Relaxed structures from a DFT study of interstitial C near the interface of nitrided SiO2 on 4H-SiC(11-20)

They can include metastable forms and reference structures, such as a clean host or a free molecule. Learned potentials proposed many of the starting structures, and made any amorphous part.

A periodic cell (C137H8N24O120Si214, charge -2), relaxed in HSE06:
503
Lattice="10.6618 10.0772 0 -10.6618 10.0772 0 0.2082 1.0451 27.3764" pbc="T T T"
Si -8.039 10.271 0.621
C -7.954 12.224 0.597
Si 0.928 2.934 0.662
N -0.473 7.3 0.718
Si -4.44 7.821 0.719
Si 1.12 8.136 0.716
C -4.35 9.704 0.716
Si 2.626 10.399 0.732
Si -2.634 10.5 0.748
C 2.722 12.307 0.652
Si 0.937 12.991 0.709
Si -0.74 15.493 0.702
N 0.943 4.683 0.817
Si 4.596 5.303 0.823
Si 6.221 7.83 0.783
C 6.27 9.698 0.759
Si 7.974 10.489 0.75
Si -4.402 12.946 0.809
Si 6.262 12.944 0.814
Si 4.603 15.375 0.804
Si 0.925 17.944 0.801
N -4.455 4.611 0.926
N -6.023 7.054 0.921
N -9.667 9.627 0.872
N 7.839 12.225 0.937
N -2.813 12.25 0.943
N -4.445 14.692 0.932
N 0.847 14.757 0.881
N -0.659 17.237 0.928
N 4.687 7.03 0.978
N 1.011 9.854 1.02
C 0.034 2.158 2.149
C -3.407 7.178 2.125
Si -1.578 7.759 2.068
C -7.044 9.675 2.138
Si 0.065 0.275 2.185
Si -1.769 2.839 2.203
C 3.572 4.668 2.249
Si -3.446 5.275 2.212
Si 1.798 5.333 2.201
C 1.872 7.211 2.238
C 7.221 7.192 2.217
Si -7.004 7.768 2.217
Si 3.634 7.788 2.196
C -1.692 9.711 2.168
C 3.617 9.703 2.209
C 8.957 9.722 2.171
Si -5.285 10.354 2.208
C 0.011 12.281 2.214
Si -7.092 12.849 2.224
Si -1.769 12.892 2.215
C -1.743 14.778 2.152
Si -3.507 15.386 2.231
Si 1.809 15.381 2.224
C 1.878 17.258 2.238
Si -1.68 17.902 2.214
C -1.78 4.634 2.254
Si 0.044 10.404 2.287
Si 5.361 10.365 2.252
C -5.325 12.239 2.266
C 5.34 12.248 2.284
Si 3.586 12.874 2.256
C 3.576 14.761 2.251
Si 0.91 2.783 3.723
C 0.931 4.666 3.745
Si -0.87 5.274 3.681
C -0.815 7.19 3.709
Si -4.329 7.805 3.708
C -4.376 9.702 3.736
Si -7.945 10.317 3.717
Si -2.595 10.327 3.731
C -7.974 12.212 3.745
Si -0.844 15.387 3.743
C -4.406 4.686 3.783
Si 4.484 5.304 3.775
C -6.128 7.2 3.773
C 4.515 7.201 3.783
Si 0.957 7.812 3.754
Si 6.29 7.817 3.764
C -9.726 9.709 3.752
C 0.929 9.716 3.813
C 6.286 9.704 3.766
Si 2.71 10.32 3.758
Si 8.06 10.344 3.755
C -2.612 12.241 3.775
C 2.682 12.228 3.767
C 8.05 12.218 3.781
Si -4.4 12.861 3.778
Si 0.91 12.871 3.767
Si 6.275 12.872 3.784
C -4.387 14.755 3.784
C 0.931 14.759 3.777
Si 4.495 15.379 3.783
C -0.822 17.284 3.775
Si 0.962 17.896 3.769
Si -1.7 7.806 5.246
Si 0.057 0.263 5.288
C 0.046 2.153 5.284
Si -1.73 2.787 5.29
C -1.717 4.671 5.303
C 3.598 4.659 5.304
Si -3.491 5.294 5.286
Si 1.816 5.293 5.276
C -3.476 7.192 5.271
C 1.841 7.19 5.303
C 7.179 7.193 5.302
Si -7.029 7.817 5.29
Si 3.616 7.815 5.297
C -7.048 9.704 5.272
C -1.721 9.702 5.286
C 3.612 9.707 5.304
C 8.948 9.7 5.295
Si -5.268 10.329 5.271
Si 0.054 10.334 5.322
Si 5.39 10.337 5.293
C -5.289 12.225 5.302
C 0.04 12.233 5.311
C 5.373 12.23 5.311
Si -7.069 12.847 5.28
Si -1.731 12.854 5.303
Si 3.595 12.852 5.296
C -1.728 14.746 5.289
C 3.593 14.742 5.312
Si -3.503 15.378 5.303
Si 1.826 15.378 5.302
C 1.852 17.273 5.301
Si -1.711 17.895 5.301
Si 0.935 2.775 6.814
C -4.388 4.666 6.836
C 0.941 4.661 6.828
Si -0.835 5.293 6.814
Si 4.492 5.292 6.827
C -6.15 7.19 6.832
C -0.823 7.19 6.809
C 4.505 7.188 6.84
Si -4.372 7.811 6.8
Si 0.951 7.81 6.822
Si 6.279 7.814 6.824
C -9.714 9.703 6.834
C -4.386 9.7 6.815
C 6.279 9.702 6.831
Si -7.941 10.334 6.813
Si -2.611 10.329 6.815
Si 2.719 10.333 6.833
Si 8.054 10.337 6.823
C -7.95 12.225 6.829
C -2.621 12.226 6.841
C 2.709 12.227 6.842
C 8.045 12.229 6.841
Si -4.397 12.851 6.827
Si 0.936 12.852 6.834
Si 6.27 12.856 6.829
C -4.392 14.74 6.839
C 0.937 14.741 6.838
Si -0.834 15.373 6.823
Si 4.5 15.37 6.829
C -0.82 17.265 6.834
Si 0.955 17.893 6.824
C 0.945 9.701 6.859
C -3.486 7.187 8.342
Si -1.711 7.809 8.338
Si -5.276 10.331 8.342
C 0.05 2.146 8.361
Si -1.726 2.773 8.365
C -1.721 4.661 8.367
C 3.605 4.659 8.367
Si -3.494 5.294 8.354
Si 1.829 5.29 8.352
C 1.842 7.184 8.359
C 7.175 7.186 8.356
Si -7.041 7.812 8.358
Si 3.615 7.811 8.365
C -7.052 9.701 8.359
C -1.719 9.699 8.361
C 3.611 9.701 8.374
C 8.946 9.699 8.364
Si 0.056 10.329 8.381
Si 5.387 10.334 8.354
C -5.286 12.225 8.359
C 0.046 12.223 8.373
C 5.377 12.227 8.364
Si -7.061 12.849 8.362
Si -1.729 12.846 8.37
Si 3.603 12.85 8.369
C -1.726 14.735 8.365
C 3.606 14.74 8.368
Si -3.499 15.371 8.361
Si 1.831 15.37 8.36
C 1.845 17.264 8.357
Si -1.712 17.887 8.357
Si 0.058 20.409 8.368
Si 0.931 2.764 9.895
C -4.388 4.662 9.895
C 0.939 4.652 9.894
Si -0.837 5.285 9.892
Si 4.499 5.29 9.891
C -6.146 7.189 9.9
C -0.819 7.181 9.879
C 4.514 7.187 9.905
Si -4.37 7.81 9.87
Si 0.958 7.803 9.884
Si 6.289 7.81 9.882
C -9.713 9.694 9.921
C -4.383 9.698 9.875
C 0.948 9.694 9.93
C 6.281 9.698 9.884
Si -7.939 10.326 9.899
Si -2.607 10.328 9.891
Si 2.723 10.326 9.91
Si 8.057 10.329 9.895
C -7.952 12.221 9.912
C -2.623 12.222 9.912
C 2.709 12.222 9.916
C 8.042 12.222 9.91
Si -4.398 12.849 9.885
Si 0.931 12.841 9.902
Si 6.266 12.851 9.886
C -4.389 14.738 9.9
C 0.938 14.73 9.897
Si -0.837 15.361 9.896
Si 4.502 15.369 9.889
C -0.817 17.257 9.889
Si 0.96 17.883 9.884
C 0.04 2.135 11.433
C -1.737 4.648 11.438
C 3.62 4.663 11.43
Si -3.508 5.293 11.424
Si 1.835 5.274 11.417
C -3.479 7.19 11.402
C 1.854 7.181 11.407
C 7.184 7.188 11.411
Si -7.026 7.807 11.437
Si -1.693 7.807 11.408
Si 3.634 7.805 11.44
C -7.049 9.704 11.446
C -1.721 9.699 11.433
C 8.943 9.698 11.437
Si -5.263 10.331 11.399
Si 5.4 10.33 11.407
C -5.282 12.232 11.416
C 0.039 12.213 11.438
C 5.381 12.231 11.418
Si -7.071 12.849 11.447
Si 3.593 12.849 11.446
C -1.737 14.724 11.443
C 3.62 14.742 11.426
Si -3.51 15.37 11.43
Si 1.836 15.352 11.418
C 1.856 17.259 11.405
Si -1.692 17.883 11.416
Si -1.742 2.753 11.452
C 3.614 9.702 11.454
Si 0.056 10.315 11.47
Si -1.744 12.83 11.454
Si 0.057 20.393 11.466
Si -0.817 5.289 12.938
C -0.768 7.175 12.939
C -4.367 9.697 12.937
C 6.298 9.695 12.945
Si -0.813 15.365 12.946
C -0.765 17.252 12.945
Si 0.888 2.724 12.994
C 0.93 4.628 12.962
Si 4.481 5.293 12.985
C -6.102 7.177 13.003
C 4.559 7.175 13.004
Si -4.337 7.801 12.954
Si 1 7.793 12.955
Si 6.325 7.8 12.962
Si -7.956 10.342 12.986
Si -2.591 10.303 12.994
Si 2.708 10.34 12.994
Si 8.075 10.302 12.999
C -7.999 12.225 13.028
C -2.644 12.208 13.032
C 2.665 12.224 13.024
C 8.019 12.207 13.03
Si 0.889 12.801 12.997
Si -4.413 12.852 12.965
Si 6.25 12.851 12.965
C -4.394 14.742 13.01
C 0.934 14.705 12.963
C 6.267 14.742 13.001
Si 4.484 15.372 12.978
Si 1.002 17.871 12.955
C 0.952 9.681 13.069
C 0.952 19.759 13.068
N 2.017 7.107 14.219
N -5.442 12.221 14.238
N 5.223 12.219 14.241
N 2.022 17.186 14.217
N -0.089 2.005 14.308
N 3.488 4.627 14.297
N -3.334 7.139 14.252
N -1.653 9.579 14.329
N 9.015 9.579 14.337
Si -5.321 10.461 14.346
N -0.089 12.081 14.309
N 3.495 14.706 14.291
N -3.329 17.215 14.26
Si -3.418 5.382 14.44
Si 1.88 5.375 14.389
Si -1.724 7.817 14.411
Si 5.349 10.457 14.357
Si 3.643 12.954 14.441
Si 1.889 15.453 14.384
Si -1.718 17.893 14.418
Si -1.669 2.77 14.515
C -1.664 4.671 14.52
Si -7.07 7.826 14.46
Si 3.591 7.82 14.459
C -7.014 9.691 14.461
C 3.652 9.687 14.471
Si -0.066 10.33 14.544
Si -1.666 12.846 14.519
Si -7.021 12.954 14.451
C -1.653 14.749 14.536
Si -3.41 15.459 14.45
Si -0.061 20.409 14.551
H -7.52 10.047 15.367
H 3.145 10.04 15.377
O -4.337 10.11 15.565
O 6.342 10.107 15.573
O 0.913 5.163 15.707
O -1.023 7.109 15.723
O 0.932 15.243 15.705
O -1.014 17.188 15.73
O -4.199 4.926 15.782
H -2.241 12.356 15.79
H 8.42 12.361 15.788
O -4.176 15.003 15.8
Si -0.688 5.501 15.886
O -6.495 7.328 15.896
O 4.177 7.298 15.88
Si -0.666 15.583 15.902
O -7.511 12.597 15.981
O 3.133 12.599 15.961
O 0.432 9.896 16.06
O 0.444 19.983 16.073
O 4.178 4.659 17.11
Si -4.277 9.994 17.142
O 4.15 14.742 17.102
Si 6.37 9.978 17.152
Si -4.906 15.109 17.216
Si 5.732 15.105 17.198
O -1.146 5.041 17.367
Si -6.026 7.577 17.418
Si 4.624 7.561 17.404
Si -7.308 13.381 17.401
Si 3.325 13.383 17.38
O -1.066 15.149 17.408
O -2.906 9.291 17.544
O -5.53 9.1 17.618
O 5.099 9.092 17.586
O 7.719 9.26 17.605
O -4.826 6.541 17.737
O 5.839 6.549 17.747
Si 0.525 9.926 17.692
Si 0.534 20.024 17.707
O -4.236 11.466 17.753
O 6.411 11.45 17.762
O 0.467 1.412 18.14
O 1.931 3.562 18.087
O 0.433 11.463 18.142
O 1.896 13.62 18.059
O 1.93 9.337 18.222
O 6.395 14.042 18.21
O -4.24 14.055 18.234
O -8.745 9.329 18.267
O 3.419 7.27 18.434
O -0.607 9.106 18.521
O 4.213 12.548 18.45
O -6.419 12.557 18.484
O 3.445 17.37 18.466
O -0.615 19.234 18.537
Si -4.813 12.618 18.697
Si 5.813 12.612 18.679
Si -0.807 4.993 18.944
Si 0.968 2.654 19.019
Si -2.157 9.22 18.964
Si 8.505 9.255 19.008
Si 0.97 12.695 19.014
Si -0.746 15.055 18.988
O 0.406 6.021 19.257
Si 2.727 8.437 19.31
O -0.348 3.51 19.383
Si -7.928 8.44 19.35
O -0.344 13.549 19.405
O 0.504 16.012 19.382
O -2.797 7.954 19.73
O -2.715 18.072 19.836
O -2.057 5.44 19.879
O -2.431 10.512 19.901
O 8.223 10.572 19.911
O -2.005 15.546 19.883
O -6.76 9.3 20.05
O 3.918 9.27 19.998
O -4.334 12.369 20.199
O 6.255 12.376 20.193
O 1.86 12.237 20.272
O -8.863 12.273 20.318
O 1.778 7.832 20.472
O 1.832 17.882 20.534
Si 0.627 6.734 20.699
Si -2.256 6.818 20.731
Si 0.718 16.755 20.81
Si -2.168 16.895 20.782
Si -3.466 11.214 20.933
Si 7.151 11.246 20.93
O -0.789 7.375 21.165
O -0.699 17.401 21.256
Si 4.539 9.668 21.435
O -4.558 10.112 21.418
O 6.108 10.099 21.405
Si -6.144 9.764 21.464
O 0.956 5.607 21.815
O -6.947 11.106 21.828
Si 2.335 11.83 21.756
Si -8.333 11.915 21.789
O 3.679 10.953 21.861
O -3.239 6.591 21.98
O 1.078 15.701 21.99
O -3.12 16.644 22.045
O -2.577 11.915 22.083
O 7.982 12.001 22.086
O 4.377 8.391 22.383
O 1.089 11.018 22.392
O -6.413 8.578 22.522
O -9.516 11.057 22.495
O -1.019 3.991 22.644
O -0.972 14.1 22.559
O 2.713 13.127 22.654
O -8.011 13.223 22.683
O -3.631 14.173 22.773
O 6.96 14.28 22.905
Si -2.312 13.252 22.967
Si 8.25 13.295 23.026
Si 0.111 5.088 23.104
Si 0.185 15.067 23.201
Si -3.795 15.721 23.209
Si -3.874 5.781 23.253
O 5.324 6.094 23.356
O -5.402 6.318 23.511
Si 4.728 7.571 23.733
O -0.624 6.32 23.794
Si -5.778 7.886 23.835
Si 0.981 10.617 23.973
O -4.346 8.564 24.057
O 1.569 9.144 24.137
Si -9.706 10.854 24.093
O -0.472 16.256 24.051
Si 2.262 3.406 24.235
O 1.144 4.553 24.209
Si 2.327 13.236 24.23
O 1.109 14.292 24.258
O 5.971 8.348 24.404
O -0.553 10.733 24.42
O 10.067 10.677 24.431
O -2.097 12.843 24.517
O 8.437 12.756 24.541
O -3.045 5.979 24.631
O 3.431 7.47 24.647
O -8.798 9.618 24.552
O -2.995 15.831 24.625
O 1.814 11.793 24.733
O -9.11 12.161 24.837
O -1.993 18.16 24.84
O -1.844 8.257 24.91
O 7.472 10.365 24.888
Si -1.618 6.663 25.002
O -3.124 10.533 25.009
O -6.72 8.229 25.116
O -7.131 13.838 25.147
Si -1.641 16.606 25.094
Si 7.268 8.801 25.211
Si -3.271 8.947 25.173
Si 8.763 11.297 25.154
Si -1.78 11.407 25.188
O 3.522 13.755 25.171
Si 2.235 8.324 25.419
Si -7.847 9.195 25.787
O 1.138 7.268 26.024
O -1.112 6.182 26.457
O -3.751 8.424 26.611
O -7.296 10.51 26.624
O -1.193 16.239 26.607
O 9.016 11.316 26.738
Si -6.636 14.091 26.667
Si 4.022 14.089 26.673
H 0.414 3.653 26.796
O 7.067 8.407 26.752
C 2.573 9.335 26.804
O 3.26 10.626 26.764
O -1.521 11.44 26.77
H 0.421 13.694 26.847
O 1.863 18.469 26.815
O 4.13 5.633 26.887
O -5.081 13.566 26.858
O 5.57 13.561 26.872
O 4.119 15.72 26.862
H -4.676 11.098 27.201
H 5.917 11.063 27.248
Si 0.154 6.838 27.271
